Calculated properties

| formula | case | method | remark | result |
|---|---|---|---|---|
| amorphous indium gallium oxide with an atomic In:Ga ratio of 1:5 | Ga atom (bonded to 4 O; 3.19 Å from the defect) at an O vacancy (charge +2; the missing O was bonded to 4 Ga; nearest metals Ga at 2.1 Å, Ga at 2.3 Å, Ga at 2.4 Å, Ga at 2.7 Å and Ga at 3.1 Å) | r2SCAN meta-GGA | such values missed their lab check; a learned potential made the glass; includes a lasting rearrangement of the glass; the sign means little, as η is near 1 | ⁷¹Ga quadrupolar coupling constant C_Q 20.5 MHz; electric-field-gradient (EFG) asymmetry η 0.96 |
| amorphous gallium zinc oxide with an atomic Ga:Zn ratio of 5:1 | Ga atom (bonded to 4 O at 1.80 to 1.88 Å), non-defective cell, melt-quench realization 8 | HSE06 on r²SCAN geometries | such values missed their lab check; a learned potential made the glass | ⁷¹Ga quadrupolar coupling constant C_Q 21.6 MHz |